Simulation summary

Task: estimate the transition-state theory on RPBE//r²SCAN+rVV10 result for the reaction H2O(g) → OH* + H* (dissociative adsorption; OH goes to the Ga atom and H to the N atom) at two bonded surface atoms (bare Ga and bare N) on clean GaN(11-20) surface (1.14 nm² slab cell) (remark: r2SCAN+rVV10 missed its lab check on barriers).
Answer: decadic logarithm of the rate per available site in 1/s, from the gas phase over the barrier, at 1 Torr and 700 °C 1.8, decadic logarithm of the rate per available site in 1/s, from the gas phase over the barrier, at 1 Torr and 900 °C 2.0, decadic logarithm of the rate per available site in 1/s, from the gas phase over the barrier, at 1 Torr and 1100 °C 2.1, log10 of the surface reaction rate constant in s⁻¹, starting from the adsorbed state, at 700 °C 8.6, log10 of the surface reaction rate constant in s⁻¹, starting from the adsorbed state, at 900 °C 9.4 and log10 of the surface reaction rate constant in s⁻¹, starting from the adsorbed state, at 1100 °C 10.0